r2SCAN ΔSCF on r2SCAN+rVV10 geometries run on bare α-Al2O3(0001), C atom (bonded to H, C and 2 Co, and to Al of the surface) of intact adsorbed dicobalt hexacarbonyl tert-butylacetylene, coverage 0.73 per nm² (remark: its lab check passed, but had no case like this; a bond of the surface opens) finished: E_B(C 1s) (adsorbate-free surface E_vac = 0, calibrated to one experimental line) = 290.25 eV
PBEsol ΔSCF on r2SCAN+rVV10 geometries run on fluorinated m-HfO₂(1̄11) at a coverage of 18.3 F atoms nm⁻², C atom (bonded to 2 H and 2 C; one of 2 alike) of intact adsorbed BuSH, adsorbate coverage of 0.76 per nm² (remark: its lab check passed, but had no case like this; the surface is metastable, as it has a lower form; a bond of the surface opens) finished: E_B(C 1s) (adsorbate-free surface E_vac = 0, calibrated to one experimental line) = 290.67 eV
HSE06 ΔSCF on r2SCAN+rVV10 geometries run on silanol-terminated SiO₂ (α-cristobalite, (101) face) with 4.9 single ≡Si–OH sites per nm², C atom (in a molecule with no bond to the surface; bonded to O and 2 C; one of 4 alike) of intact adsorbed Ni(acac)2, adsorbate coverage of 0.61 per nm² (remark: its lab check passed, but had no case like this; less sure, as electrons probably drifted into a level that the hole pulls down) finished: E_B(C 1s) (adsorbate-free surface E_vac = 0, calibrated to one experimental line) = 292.89 eV